DD-PBE0 on HSE06 geometries gives the (Mg_Ga–Al_Ga) defect complex in GaN (charge 0, spin 1/2, about C1 symmetry, nucleus: Ga with 4 N at 1.90 to 1.96 Å, 1.9 Å from the atom with the most spin) (remark: may not be the lowest state of this charge; not fully relaxed; the cell is far too small for this state; the isotropic part lacks core polarization) a Fermi contact term for ⁶⁹Ga of -31.6 MHz and a ⁶⁹Ga anisotropic hyperfine parameter b (A∥ = a + 2b) of 1.04 MHz.
PBEsol on HSE06 geometries gives Bi_Ga in β-Ga₂O₃ (charge +1, spin 1/2, on the Ga site with 6 O at a mean 2.00 Å, about Cs symmetry, nucleus: Ga with 6 O at 1.93 to 2.09 Å, 5.52 Å from the atom with the most spin, mean of 2 alike) (remark: the isotropic part lacks core polarization) a Fermi contact term for ⁶⁹Ga of 27.4 MHz and a ⁶⁹Ga anisotropic hyperfine parameter b (A∥ = a + 2b) of 0.15 MHz.